First-principles data

| Compound | System | Method | Greatest force pulling the H back [eV/Å] | Rise of the H at the greatest force [Å] | Angle of its flight from the normal (as the H comes clear) [degrees] | Kinetic energy of its lateral motion (as the H comes clear) [eV] | Kinetic energy of the slab (as the H comes clear) [eV] | Largest displacement in the slab (as the H comes clear) [Å] |
|---|---|---|---|---|---|---|---|---|
| α-cristobalite SiO2(101) with 4.9 Si-CH3 per nm² | recoil ejection of H from the surface, T = 0 K, cell area A = 1.63 nm², E_recoil = 5.198 eV, outward and ⊥ surface, outermost H bound to 1 surface C, single trajectory | r²SCAN molecular dynamics | 4.26 | 0.62 | 57 | 0.15 | 0.13 | 1.13 |
| β-Si3N4(10-10) surface with 4.5 NH2/nm² and 4.5 NH/nm² | recoil ejection of H from the surface, T = 0 K, cell area A = 1.32 nm², E_recoil = 5.526 eV, outward and ⊥ surface, outermost H bound to 1 surface N, single trajectory | r²SCAN molecular dynamics | 4.99 | 0.71 | 45 | 0.25 | 0.18 | 0.27 |